* 4H-silicon carbide, Ni replacing Si (NiSi), 4H polytype, charge +1, spin 1/2, on the hexagonal site of Si, about Cs symmetry, nucleus: C with 3 Si at 1.87 to 1.88 Å and 1 Ni at 1.94 Å, 1.94 Å from the atom with the most spin: r2SCAN on HSE06 geometries Voronoi spin population of the atom 0.245 electrons
* diamond cubic silicon (space group #227), substitutional C neighboring substitutional S (CSi–SSi), charge +1, spin 1/2, about C3v symmetry, nucleus: C with 3 Si at 1.91 Å, part of the defect and with the most spin: HSE (remark: sensitive to the k-mesh) Voronoi spin population of the atom 0.599 electrons, l = 0 projected spin population in the atom's PAW sphere 0.021 electrons, l = 1 component of the spin population in the atom's PAW sphere 0.299 electrons
* m-hafnium dioxide, Mo replacing Hf (MoHf), charge 0, spin 1, about C1 symmetry, nucleus: Mo with 7 O at 2.01 to 2.19 Å, part of the defect and with the most spin: HSE Voronoi spin population of the atom 1.635 electrons, l = 0 projected spin population in the atom's PAW sphere 0.006 electrons, l = 1 component of the spin population in the atom's PAW sphere 0.001 electrons, Nd↑ − Nd↓ in the atom's PAW sphere 1.485 electrons, f component of the site's PAW-sphere spin magnetisation 0.001 electrons
* beta-Si3N4 (space group P63/m), As on Si's site, charge -2, spin 1/2, about C1 symmetry, nucleus: Si with 4 N at 1.70 to 1.76 Å, 2.91 Å from the atom with the most spin: r2SCAN on HSE06 geometries (remark: this charge is never the stable one) Voronoi spin population of the atom 0.013 electrons
* α-quartz SiO2 (space group P3221), Ge on Si's site next to interstitial F, charge 0, spin 1/2, about C1 symmetry, nucleus: Si with 4 O at 1.60 to 1.67 Å, 1.67 Å from the atom with the most spin: r2SCAN on HSE06 geometries (remark: HSE06, which gave the structure, may spread the hole too far) Voronoi spin population of the atom -0.006 electrons